DFT results

When Sc12Fe6Bi (Im-3) is calculated with r2SCAN, the scandium electric field gradient (Vzz) is -3.13 ×10²¹ V/m², the EFG asymmetry parameter η at the Sc site is 0.58, the abs(CQ) for Sc is 16.7 MHz, the frequency of the uppermost Sc NQR line is 3.44 MHz, the iron electric field gradient (Vzz) is -4.23 ×10²¹ V/m² and the EFG asymmetry parameter η at the Fe site is 0.15. We ran r2SCAN on LaRhPd₄ (Cmmm) and found that its shortest Rh–Pd distance is 2.66 Å and its shortest La–Pd distance is 3.07 Å. When Ba(PF6)2 (P1) is calculated with r2SCAN+rVV10, the K/μ is 2.25, the longitudinal wave velocity is 3.01 km/s, the sound velocity vT (shear mode) is 1.59 km/s, the Debye velocity is 1.78 km/s, the θD is 224 K and the minimum phonon thermal conductivity is 0.62 W m⁻¹ K⁻¹. When InTiI₄ (C2/m) is calculated with HSE06, the maximum absolute local magnetic moment on Ti (atomic-sphere integration) is 0.96 Bohr magnetons. When NdVGe₃ (P6₃/mmc) is calculated with r2SCAN, the resistivity–mean free path product along the worst axis is 184 ×10⁻¹⁶ Ω m². We ran r2SCAN on La2Mo3O12 (C2/c) and found that its E(VB) − E(VB−1) is 0.00 eV. When KCeSiS4 (P21) is calculated with r2SCAN+rVV10, the elastic stiffness constant C44 is 11.2 GPa, the elastic stiffness constant C55 is 15.3 GPa, the elastic stiffness constant C66 is 14.8 GPa, the elastic stiffness constant C15 is -10.7 GPa, the elastic stiffness constant C25 is 0.9 GPa and the elastic stiffness constant C35 is 0.3 GPa. When SrAg2O3 (Pmmn) is calculated with r2SCAN, the free-carrier plasma energy without interband screening is 3.95 eV, the lowest unscreened intraband plasma energy over electric-field directions is 0.35 eV, the lowest volume plasmon energy Ep is 3.73 eV, the interband absorption edge is 1.87 eV, the width of the transparent region above the plasmon frequency is 0.00 eV and the solar energy absorption of an opaque layer is 57 %. We ran r2SCAN on Rb₂MgH₄ (Pnma) and found that its formation energy from the elements is -0.30 eV/atom. When TiFeNiPt (Pmmm) is calculated with r2SCAN, the interband ε2 at 0.5 eV is 29, the interband ε2 at 0.75 eV is 25, the interband ε2 at 1 eV is 20, the interband ε2 at 1.25 eV is 27, the interband ε2 at 1.5 eV is 37 and the interband ε2 at 2 eV is 51. We ran r2SCAN+U+rVV10 on K3Cu2PdBr9 (P-3m1) and found that its average net Bader charge per K atom is 0.88 e, its average net Bader charge per Cu atom is 0.68 e, its average net Bader charge per Pd atom is 0.61 e and its average net Bader charge per Br atom is -0.51 e. When MgTi₂Co₃ (P4/mmm) is calculated with r2SCAN, the real part ε1 of the complex permittivity for 633 nm light is 13 and the imaginary relative permittivity (2nk) at 633 nm is 23.